DFT-r2SCAN run on ZnSe (zinc monoselenide) (space group Pmmn, No. 59), (100) surface, 8.0 Å film finished: computed Eg = 2.41 eV; vs lab value: bulk ZnSe (cubic, F-43m): band gap 2.8 eV
SOGGA run on VCuGa2 (space group P4/mmm, No. 123), Pd-on-Cu substitution (Pd(Cu)), 1 in 8 finished: near-Fermi-level density of states (DOS, window half-width ≈ 0.4 eV) = 0.469 states/eV per atom